## AlMe3 adsorbed on α-cristobalite SiO2(101) with 4.9 Si-CH3 per nm², coverage 0.61 per nm², intact
rev-vdW-DF2//r2SCAN+rVV10 results
remark: not checked against measurements; counts from the monomer, though the vapour can be largely dimers
adsorption energy E_ads (negative = exothermic): -0.36 eV

## SiH3 adsorbed on fluorinated α-Al2O3(0001), with 15.3 bridging F per nm², coverage 0.73 per nm², intact
ωB97M-V//r2SCAN+rVV10 results
remark: not checked against measurements
adsorption energy E_ads (negative = exothermic): -0.17 eV

## ZnMe2 adsorbed on Si(100)-(2×1), with one H on each dimer atom, coverage 0.85 per nm², intact
RPBE-D3//r2SCAN+rVV10 results
remark: not checked against measurements; at best metastable, as a reacted form is lower in r2SCAN+rVV10
adsorption energy E_ads (negative = exothermic): -0.39 eV